## amorphous HfF4, ligand transfer F* + Zn(CH3)2 → CH3* + ZnF(CH3), which hands CH3 to a top Hf atom (originally bonded to 6 F), 1.39 nm² surface cell
r²SCAN+rVV10 results
remark: not checked against measurements; one site of one small amorphous model
ΔE_ads before reaction (negative if bound): -0.71 eV
reaction energy at infinite separation of both reactants and products: 1.21 eV
energy of the adsorbed products relative to the separated reactants, before desorption: -0.71 eV
energy of the desorbed gaseous product relative to its adsorbed state: 1.92 eV